First-principles data

Co<sub>3</sub>Pd (space group P4/mmm), neutral cobalt on the palladium site (Co<sub>Pd</sub>), cell size N<sub>atoms</sub> = 32 by r2SCAN -> average nearest-neighbor outward relaxation at the defect site -0.044 Å, largest host-atom relaxation distance 0.046 Å
CdSnZn<sub>2</sub>O<sub>4</sub> (space group Pm), neutral zinc vacancy (V<sub>Zn</sub>) (site 1 of 2), cell size N<sub>atoms</sub> = 32 by r2SCAN+D3(BJ) (remark: doubtful: a label or description may not fit the structure that was computed) -> average nearest-neighbor outward relaxation at the defect site 0.158 Å, largest host-atom relaxation distance 0.485 Å
Nb10Si6C (space group P-31m), neutral Si-on-Nb antisite (site 1 of 3), 34-atom cell by r2SCAN -> average nearest-neighbor outward relaxation at the defect site -0.044 Å, largest host-atom relaxation distance 0.141 Å
LiAgAl<sub>2</sub>Se<sub>4</sub> (space group I-42m), neutral aluminum vacancy (V<sub>Al</sub>), cell size N<sub>atoms</sub> = 40 by r2SCAN -> average nearest-neighbor outward relaxation at the defect site -0.140 Å, largest host-atom relaxation distance 0.245 Å
Au<sub>6</sub>CuInSn<sub>8</sub> (space group P-3m1), neutral gold vacancy (V<sub>Au</sub>) (next to 1 Au and 6 Sn), cell size N<sub>atoms</sub> = 48 by r2SCAN -> average nearest-neighbor outward relaxation at the defect site -0.279 Å, largest host-atom relaxation distance 0.437 Å
ordered NbAs<sub>0.375</sub>P<sub>0.625</sub> (space group Cmm2), neutral phosphorus vacancy (V<sub>P</sub>) (site 2 of 3), cell size N<sub>atoms</sub> = 32 by r2SCAN -> average nearest-neighbor outward relaxation at the defect site 0.034 Å, largest host-atom relaxation distance 0.067 Å
MgBi<sub>2</sub> (space group C2/m), neutral bismuth vacancy (V<sub>Bi</sub>) (12-fold site), cell size N<sub>atoms</sub> = 36 by r2SCAN (remark: doubtful: the cells may differ in a second way, such as a distortion that only some of them made, so their differences needn't come from the stated change) -> average nearest-neighbor outward relaxation at the defect site -0.068 Å, largest host-atom relaxation distance 1.022 Å
Fe<sub>3</sub>PdNi<sub>4</sub> (space group Pmma), neutral iron vacancy (V<sub>Fe</sub>) (site 2 of 3), cell size N<sub>atoms</sub> = 32 by r2SCAN -> average nearest-neighbor outward relaxation at the defect site -0.037 Å, largest host-atom relaxation distance 0.163 Å